DFT results

crystal  space group  system  functional  remark  cleavage energy [J/m2]
CuSnO₂  P4mm  sheet, 2 ML  LDA  doubtful  0.22
Ga2TeSe  P-3m1  sheet, 2 layers  PBE+D3(BJ)  -  0.35
In4Se3S  C2/m  sheet, 2 layers  r2SCAN+D3(BJ)  -  0.26
ZrSnS₄  P2/m  sheet, 4 ML  SevenNet-0+D3(BJ) (machine-learned potential)  -  0.36
SnZnSe₂  R3m  sheet, 4 ML  PET-OMat-S+D3(BJ) (machine-learned potential)  -  0.38
BiSbTe₃  C2/m  sheet, 2 ML  PET-OMAD-S+D3(BJ) (machine-learned potential)  -  0.76
Fe₂PBr  P4mm  sheet, 2 ML  rev-vdW-DF2  -  0.53
CdTeMoO₆  P4̄2₁m  sheet, 2 ML  PET-MAD-S 1.6+D3(BJ) (machine-learned potential)  -  0.59
Bi₂InSbTe₆  Pm  sheet, 1-layer  PET-OMAD-S+D3(BJ) (machine-learned potential)  -  0.75
bismuth(III) telluride (Bi₂Te₃)  R3̄m  sheet, 2 ML  MACE-MPA-0+D3(BJ) (machine-learned potential)  -  0.48
ordered Hf₀.₅Zr₀.₅S₂  C2/m  sheet, 2 ML  PBE+D3(BJ)  -  0.42
Sn₂PtS₃Se₃  Cm  sheet, 2 ML  r2SCAN+rVV10  -  0.30